Comparing methods with experiment: density

K2ZrO3 (Pnma)
- calculated, HSE06+D3: 3.53 g/cm³
- calculated, r²SCAN: 3.38 g/cm³
- calculated, HSE06: 3.34 g/cm³
- calculated, r2SCAN+rVV10: 3.44 g/cm³
- lab: 3.3 g/cm³ (single crystal, X-ray density, X-ray diffraction)

Na2Ni(SO4)2·4H2O (P21/c)
- calculated, r2SCAN+U: 2.53 g/cm³
- lab: 2.43 g/cm³ (nickelblödite)

Cs2Hg3I8 (Cm)
- calculated, GGA-PBE: 4.57 g/cm³
- calculated, r²SCAN: 4.98 g/cm³
- calculated, r2SCAN+rVV10: 5.39 g/cm³
- lab: 5.14 g/cm³ (single crystal)

cubic ZrOS
- calculated, HSE06: 4.99 g/cm³
- calculated, GGA-PBEsol: 5.049 g/cm³
- calculated, GGA-PBE: 4.88 g/cm³
- calculated, LDA: 5.164 g/cm³
- calculated, r²SCAN: 4.94 g/cm³
- calculated, r2SCANh: 4.96 g/cm³
- calculated, rev-vdW-DF2: 4.96 g/cm³
- calculated, r2SCAN+rVV10: 4.98 g/cm³
- lab: 4.87 g/cm³ (cubic)

Ho2O2S (P-3m1)
- calculated, r²SCAN: 8.15 g/cm³
- calculated, GGA-PBEsol: 8.248 g/cm³
- calculated, r2SCAN+rVV10: 8.2 g/cm³
- lab: 8.02 g/cm³ (X-ray)

CaF2 (Fm-3m)
- calculated, LDA: 3.433 g/cm³
- calculated, r2SCAN+rVV10: 3.26 g/cm³
- calculated, r²SCAN: 3.22 g/cm³
- calculated, PBE0: 3.18 g/cm³
- calculated, HSE06: 3.17 g/cm³
- calculated, GGA-PBEsol: 3.248 g/cm³
- calculated, r2SCAN0: 3.26 g/cm³
- calculated, GGA-PBE: 3.093 g/cm³
- lab: 3.18 g/cm³ (CaF2 type)

LiOH·H2O (C2/m)
- calculated, rev-vdW-DF2: 1.52 g/cm³
- calculated, HSE06+D3: 1.597 g/cm³
- calculated, r2SCAN+D4: 1.57 g/cm³
- calculated, r²SCAN: 1.55 g/cm³
- calculated, r2SCAN+rVV10: 1.59 g/cm³
- calculated, optB86b-vdW: 1.53 g/cm³
- calculated, HSE06: 1.51 g/cm³
- lab: 1510 kg/m³, or 1.51 g/cm³ (monoclinic, 298 K)
- lab: 1.5 g/cm³

RuBr3 (Pmmn)
- calculated, r2SCAN+rVV10: 5.35 g/cm³
- lab: 5.42 g/cm³ (single crystal, directly measured density)

GeF4 (I-43m)
- calculated, optB86b-vdW: 3.04 g/cm³
- calculated, r2SCAN+D4: 3.28 g/cm³
- calculated, HSE06+D3: 3.006 g/cm³
- calculated, r²SCAN: 3.15 g/cm³
- calculated, rev-vdW-DF2: 2.97 g/cm³
- calculated, r2SCAN+rVV10: 3.37 g/cm³
- lab: 3.148 g/cm³ (solid)

Ba(IO3)2 (C2/c)
- calculated, r²SCAN: 4.81 g/cm³
- calculated, r2SCANh: 4.84 g/cm³
- calculated, HSE06: 4.7 g/cm³
- calculated, r2SCAN+rVV10: 5.03 g/cm³
- calculated, GGA-PBE: 4.54 g/cm³
- lab: 5.23 g/cm³ (293 K)

LiMoO2(AsO4) (Pna21)
- calculated, r²SCAN: 4.43 g/cm³
- calculated, r2SCAN+rVV10: 3.75 g/cm³
- lab: 4.35 g/cm³ (directly measured density)
- lab: 4.43 g/cm³ (X-ray density)

AuCd (P31m)
- calculated, r²SCAN: 13.66 g/cm³
- lab: 14.02 g/cm³ (trigonal, 298 K, X-ray density, X-ray diffraction)

Na4FeO3 (Cc)
- calculated, r2SCAN+U: 2.76 g/cm³
- calculated, r²SCAN: 2.75 g/cm³
- lab: 2.75 g/cm³ (single crystal)

B2 OsSi
- calculated, LDA: 14.57 g/cm³
- calculated, GGA-PBE: 14 g/cm³
- calculated, r²SCAN: 14.33 g/cm³
- calculated, r2SCAN+rVV10: 14.41 g/cm³
- calculated, GGA-PBEsol: 14.29 g/cm³
- lab: 13.98 g/cm³ (CsCl type)

LaSF (P4/nmm)
- calculated, HSE06: 5.549 g/cm³
- calculated, r2SCAN+rVV10: 5.57 g/cm³
- calculated, GGA-PBEsol: 5.711 g/cm³
- calculated, r²SCAN: 5.51 g/cm³
- calculated, r2SCAN+D4: 5.55 g/cm³
- calculated, GGA-PBE: 5.46 g/cm³
- lab: 5.581 g/cm³ (tetragonal PbFCl type, X-ray density)

NiAl3 (Pnma)
- calculated, r²SCAN: 4.05 g/cm³
- calculated, GGA-PBEsol: 4.036 g/cm³
- calculated, GGA-PBE: 3.937 g/cm³
- lab: 3.957 g/cm³ (X-ray)
- lab: 3.95 g/cm³ (ε)